First-principles data

Compound & Method & Remark & d_min(adatom–N) at the saddle point of the lowest-energy hopping path [angstrom] & Height above the topmost atom of the clean surface at the saddle point of the lowest-barrier hop [angstrom] & net atomic charge from Bader analysis at the saddle of the easiest hop [e] & abs(μ_spin) on the adatom (Hirshfeld, easiest-hop saddle) [μ_B] \\
\hline
Pt/TiN(100) (single adatom, bare surface) & r2SCAN+rVV10 & the program warned about an electronic state & 2.30 & 1.94 & -0.72 & 0.23 \\
Si/GaN(10-10) (single adatom, bare surface) & r2SCAN+rVV10 & - & 1.94 & 1.40 & 1.06 & 0.03 \\